formula  symmetry  theory  result
Nb2 Pd6 Ru1  C2/m  DFT (r2SCAN)  electrons per atom (filled shells, Nb 4d) 4.0; band centre from the Fermi level (filled shells, Nb 4d) -3.09 eV; electrons per atom (filled shells, Ru 4d) 7.3; band centre from the Fermi level (filled shells, Ru 4d) -2.63 eV; electrons per atom (filled shells, Pd 4d) 9.2; band centre from the Fermi level (filled shells, Pd 4d) -3.30 eV
La12 Ni6 O25  C222  r2SCAN+U  magnetisation 0.071 T; spin polarisation at Fermi level 25 %
Al5 Pt4 Sr2  Fmmm  DFT (r2SCAN)  states at Fermi level with spin-orbit coupling 0.36 per eV per atom
Ag1 Ca1 F6 In1  P4₂nm  r2SCAN + SOC  valence spin splitting 4 meV; valence spin splitting coefficient α 0.07 eV Å; conduction spin splitting 0.00 meV
Co1 Ga2 Y1  Pnma  DFT (r2SCAN)  nearest neighbours (Co–Ga) 2.45 Å; nearest neighbours (Y–Co) 2.90 Å
Ag1 Al1 Ca2  P4/mmm  DFT (r2SCAN)  reflectance (450 nm) 50 %; reflectance (550 nm) 44 %; reflectance (633 nm) 51 %; reflectance (650 nm) 55 %
C₁₆H₁₄FeN₆S₄  P1̄  r2SCAN+rVV10  elastic constant (C11) 35.1 GPa; elastic constant (C12) 13.7 GPa; elastic constant (C13) 15.8 GPa; elastic constant (C22) 33.7 GPa; elastic constant (C23) 14.7 GPa; elastic constant (C33) 22.0 GPa
Ni1 Ti1  P3̄  DFT (r2SCAN)  largest spin moment within a sphere 0.34 μB
Ge1 P2 Ru3 Sc3  P6̄2m  DFT (r2SCAN)  resistivity times mean free path along worst axis 116 ×10⁻¹⁶ Ω m²
C₁₂H₁₄Cl₂Te  P1̄  r2SCAN+rVV10  volume 11.3 Å³/atom
Ge1 P1 Pd5  P4/mmm  DFT (r2SCAN)  nearest neighbours (Pd–P) 2.41 Å; nearest neighbours (Pd–Ge) 2.76 Å
C2 Te1 Y4  Cmcm  DFT (r2SCAN)  elastic constant (C11) 190 GPa; elastic constant (C12) 49.6 GPa; elastic constant (C13) 49.1 GPa; elastic constant (C22) 142 GPa; elastic constant (C23) 65.6 GPa; elastic constant (C33) 147 GPa